{"compound": "GeSb2Te4", "space_group": "R3m", "system": "Rh substituting for Sb (site 1 of 2), 1 in 8", "method": "rev-vdW-DF2", "calculated gap between filled and empty levels [eV]": 0.000}
{"compound": "hafnium arsenide HfAs", "space_group": "#63", "method": "PBEsol", "volume [Å³ per atom]": 18.8}
{"compound": "Mg3Au2Ag2 intermetallic", "space_group": "#166", "system": "(0001) surface, film thickness 20.1 Å", "method": "HSE06", "remark": "doubtful: it includes the strain energy of another functional's geometry", "surface energy [J/m²]": 0.90}
{"compound": "beryllium selenide (BeSe)", "space_group": "#129", "system": "substitutional I impurity at the Se site, on 1 of 16 sublattice sites", "method": "r²SCAN+D3(BJ)", "lattice constant a [Å]": 3.652, "lattice constant c [Å]": 5.587, "mean distance from the doped site to its 4 nearest neighbours [Å]": 2.621, "change in volume per atom [%]": 1.099}
{"compound": "calcium nickel zinc silicide Ca2Ni3ZnSi4", "space_group": "#21", "system": "substitutional Pd impurity at the Ni site (4-fold site), on 1 of 9 sublattice sites", "method": "HSE06", "substitution energy [eV]": -0.91}
{"compound": "LuPtSn intermetallic", "space_group": "#189", "method": "r2SCAN", "density of states within about 0.2 eV of the Fermi level [states/eV per atom]": 0.296}
{"compound": "ScTiPd2", "space_group": "P4/mmm", "system": "(110) surface, 8.9 Å film", "method": "PET-OMat-S (machine-learned potential)", "surface energy [J/m²]": 1.17}
{"compound": "NbW3Mo intermetallic", "space_group": "#42", "method": "PBEsol", "remark": "without LO-TO splitting", "top optical phonon [cm⁻¹]": 246}
{"compound": "Ca5Zn2Al", "space_group": "Fmmm", "method": "HSE06", "density of states within about 0.4 eV of the Fermi level [states/eV per atom]": 0.584}
{"compound": "V4Ni2P3", "space_group": "Amm2", "method": "HISS", "calculated band gap [eV]": 0.00}
{"compound": "Sc5Bi intermetallic", "space_group": "#65", "method": "r2SCAN", "lattice constant a [Å]": 4.453, "lattice constant b [Å]": 14.40, "lattice constant c [Å]": 4.539, "density [g/cm³]": 4.951, "mean distance to the nearest neighbour [Å]": 3.161, "shortest distance between two atoms [Å]": 3.121}
{"compound": "WMo2Ge3Si3", "space_group": "#8", "system": "substitutional Nb impurity at the Mo site (next to 6 Ge and 4 Si), on 1 of 6 sublattice sites", "method": "PBEsol", "substitution energy [eV]": -0.20}